First-principles data

r²SCAN run on Mg4GaGe3 (magnesium gallium germanide) [Pmm2, No. 25] finished: mean atoms-in-molecules (AIM) basin volume for Mg = 6.9 Å3, mean atoms-in-molecules (AIM) basin volume for Ga = 30.9 Å3, mean atoms-in-molecules (AIM) basin volume for Ge = 33.0 Å3
r2SCAN+U+rVV10 run on SrCa2MnCl8 (strontium calcium manganese chloride) [P2/m, No. 10] finished: mean atoms-in-molecules (AIM) basin volume for Sr = 18.8 Å3, mean atoms-in-molecules (AIM) basin volume for Ca = 13.2 Å3, mean atoms-in-molecules (AIM) basin volume for Mn = 11.6 Å3, mean atoms-in-molecules (AIM) basin volume for Cl = 33.1 Å3
r²SCAN run on intermetallic Nb3Mo2Ir [Cmmm, No. 65] finished: mean atoms-in-molecules (AIM) basin volume for Nb = 14.0 Å3, mean atoms-in-molecules (AIM) basin volume for Mo = 17.6 Å3, mean atoms-in-molecules (AIM) basin volume for Ir = 21.5 Å3
r²SCAN run on intermetallic Ni8Sn [I4/mmm, No. 139] finished: mean atoms-in-molecules (AIM) basin volume for Ni = 11.1 Å3, mean atoms-in-molecules (AIM) basin volume for Sn = 14.4 Å3
r2SCAN+U run on Sr8V6O19 (strontium vanadium oxide) [C2, No. 5] finished: mean atoms-in-molecules (AIM) basin volume for Sr = 16.0 Å3, mean atoms-in-molecules (AIM) basin volume for V = 7.4 Å3, mean atoms-in-molecules (AIM) basin volume for O = 13.2 Å3
r²SCAN run on Ca2NbN3 (calcium niobium nitride) [Cmc21, No. 36] finished: mean atoms-in-molecules (AIM) basin volume for Ca = 13.1 Å3, mean atoms-in-molecules (AIM) basin volume for Nb = 12.1 Å3, mean atoms-in-molecules (AIM) basin volume for N = 19.5 Å3
r2SCAN+U run on type-a potassium copper fluoride finished: mean atoms-in-molecules (AIM) basin volume for K = 17.8 Å3, mean atoms-in-molecules (AIM) basin volume for Cu = 8.7 Å3, mean atoms-in-molecules (AIM) basin volume for F = 13.4 Å3
r2SCAN+U+rVV10 run on Cu2SbBr6 [C2/m, No. 12] finished: mean atoms-in-molecules (AIM) basin volume for Cu = 14.6 Å3, mean atoms-in-molecules (AIM) basin volume for Sb = 19.9 Å3, mean atoms-in-molecules (AIM) basin volume for Br = 34.6 Å3
r²SCAN run on intermetallic YAu2Zn [R-3m, No. 166] finished: mean atoms-in-molecules (AIM) basin volume for Y = 14.7 Å3, mean atoms-in-molecules (AIM) basin volume for Au = 25.2 Å3, mean atoms-in-molecules (AIM) basin volume for Zn = 14.5 Å3
r²SCAN run on CeNdN2 (cerium neodymium nitride) [R-3m, No. 166] finished: mean atoms-in-molecules (AIM) basin volume for Ce = 17.8 Å3, mean atoms-in-molecules (AIM) basin volume for Nd = 18.0 Å3, mean atoms-in-molecules (AIM) basin volume for N = 15.4 Å3
r2SCAN+rVV10 run on C30H24N4 [P-1, No. 2] finished: mean atoms-in-molecules (AIM) basin volume for C = 10.2 Å3, mean atoms-in-molecules (AIM) basin volume for H = 6.6 Å3, mean atoms-in-molecules (AIM) basin volume for N = 14.3 Å3
r²SCAN run on Nd2BiO2 (neodymium bismuth oxide) [I4/mmm, No. 139] finished: mean atoms-in-molecules (AIM) basin volume for Nd = 19.0 Å3, mean atoms-in-molecules (AIM) basin volume for Bi = 46.8 Å3, mean atoms-in-molecules (AIM) basin volume for O = 13.7 Å3
r²SCAN run on Ba4RhO6 [I4/mmm] finished: mean atoms-in-molecules (AIM) basin volume for Ba = 23.9 Å3, mean atoms-in-molecules (AIM) basin volume for Rh = 10.6 Å3, mean atoms-in-molecules (AIM) basin volume for O = 14.4 Å3
r²SCAN run on Sr3AgF7 (strontium silver fluoride) [Cmcm, No. 63] finished: mean atoms-in-molecules (AIM) basin volume for Ag = 22.0 Å3, mean atoms-in-molecules (AIM) basin volume for Sr = 17.1 Å3, mean atoms-in-molecules (AIM) basin volume for F = 15.7 Å3
r²SCAN run on intermetallic TaMnRuSn [F-43m, No. 216] finished: mean atoms-in-molecules (AIM) basin volume for Ta = 13.8 Å3, mean atoms-in-molecules (AIM) basin volume for Mn = 12.7 Å3, mean atoms-in-molecules (AIM) basin volume for Ru = 18.0 Å3, mean atoms-in-molecules (AIM) basin volume for Sn = 16.1 Å3
r²SCAN run on ordered Hf0.5Zr0.5 [C2/m, No. 12] finished: mean atoms-in-molecules (AIM) basin volume for Hf = 25.1 Å3, mean atoms-in-molecules (AIM) basin volume for Zr = 20.8 Å3
r²SCAN run on Zr2Cu5Zn12 [R-3m] finished: mean atoms-in-molecules (AIM) basin volume for Zr = 16.3 Å3, mean atoms-in-molecules (AIM) basin volume for Cu = 13.0 Å3, mean atoms-in-molecules (AIM) basin volume for Zn = 14.1 Å3
r²SCAN run on intermetallic La8RuRh2Pt [P2/m, No. 10] finished: mean atoms-in-molecules (AIM) basin volume for La = 31.4 Å3, mean atoms-in-molecules (AIM) basin volume for Ru = 35.7 Å3, mean atoms-in-molecules (AIM) basin volume for Rh = 36.4 Å3, mean atoms-in-molecules (AIM) basin volume for Pt = 39.8 Å3
r²SCAN run on Ca3CdC4O12 [R32, No. 155] finished: mean atoms-in-molecules (AIM) basin volume for Ca = 12.1 Å3, mean atoms-in-molecules (AIM) basin volume for Cd = 16.3 Å3, mean atoms-in-molecules (AIM) basin volume for C = 3.2 Å3, mean atoms-in-molecules (AIM) basin volume for O = 15.2 Å3
r²SCAN run on SrCaIr2 [Amm2] finished: mean atoms-in-molecules (AIM) basin volume for Sr = 20.4 Å3, mean atoms-in-molecules (AIM) basin volume for Ca = 15.8 Å3, mean atoms-in-molecules (AIM) basin volume for Ir = 34.6 Å3
r²SCAN run on Cs4BaF6 (cesium barium fluoride) [R-3c, No. 167] finished: mean atoms-in-molecules (AIM) basin volume for Cs = 36.5 Å3, mean atoms-in-molecules (AIM) basin volume for Ba = 22.9 Å3, mean atoms-in-molecules (AIM) basin volume for F = 18.5 Å3
r²SCAN run on intermetallic Y5Pd4Pt [P4/mmm, No. 123] finished: mean atoms-in-molecules (AIM) basin volume for Y = 15.3 Å3, mean atoms-in-molecules (AIM) basin volume for Pd = 27.1 Å3, mean atoms-in-molecules (AIM) basin volume for Pt = 28.4 Å3
r²SCAN run on intermetallic Sr2CuGa3Al4 [P-4m2, No. 115] finished: mean atoms-in-molecules (AIM) basin volume for Sr = 19.0 Å3, mean atoms-in-molecules (AIM) basin volume for Cu = 22.1 Å3, mean atoms-in-molecules (AIM) basin volume for Ga = 29.4 Å3, mean atoms-in-molecules (AIM) basin volume for Al = 14.2 Å3
r²SCAN run on AgIrS2O8 [C2/m, No. 12] finished: mean atoms-in-molecules (AIM) basin volume for Ag = 19.5 Å3, mean atoms-in-molecules (AIM) basin volume for Ir = 13.3 Å3, mean atoms-in-molecules (AIM) basin volume for S = 3.7 Å3, mean atoms-in-molecules (AIM) basin volume for O = 13.6 Å3